optB86b-vdW predicts that a bilayer of SnSSe (Se-Sn-S from the bottom) on SnSSe (S-Sn-Se from the bottom) in AbC AbC stacking (sites lettered from the bottom, anions in capitals) (remark: not checked against measurements; sensitive to the choice of valence shells) has a d_int (distance between the layers' facing atomic planes) of 3.021 Å. r²SCAN+rVV10 predicts that a parallel bilayer of CdI2-type ZnI2 in AbC AbC stacking (stacking sequence read from the bottom up, capital letters denote anions) has a d_int (distance between the layers' facing atomic planes) of 3.580 Å and a layer-breathing mode (LBM) frequency for rigid layers of 23.5 cm⁻¹. rev-vdW-DF2 predicts that a bilayer of ZrSSe (Se-Zr-S from the bottom) on ZrSSe (S-Zr-Se from the bottom) in AbC AbC stacking (stacking sequence read from the bottom up, capital letters denote anions) (remark: not checked against measurements; sensitive to the choice of valence shells) has a d_int (distance between the layers' facing atomic planes) of 2.968 Å. r²SCAN+rVV10 gives a bilayer of α-In2Se3-type In2Te3 (fourfold side up) on α-In2Se3-type In2Te3 (fourfold side down) in AbBcA BcAaB stacking (stacking sequence read from the bottom up, capital letters denote anions) (remark: not checked against measurements; a layer's own planes slip at some shifts, so it may keep its form only by symmetry) a d_int (distance between the layers' facing atomic planes) of 3.169 Å, an in-plane rigid-layer mode frequency of 12.3 cm⁻¹ and a layer-breathing mode (LBM) frequency for rigid layers of 17.1 cm⁻¹. DFT-LDA predicts that a parallel bilayer of CdI2-type ZnBr2 on ZrSe2 in AbC AbC stacking (sites lettered from the bottom, anions in capitals, strained to a common lattice) (remark: not checked against measurements) has a d_int (distance between the layers' facing atomic planes) of 2.980 Å, an electrostatic potential of the top vacuum region relative to the bottom one of 157.6 mV, an in-plane rigid-layer mode frequency of 17.0 cm⁻¹ and a layer-breathing mode (LBM) frequency for rigid layers of 32.3 cm⁻¹.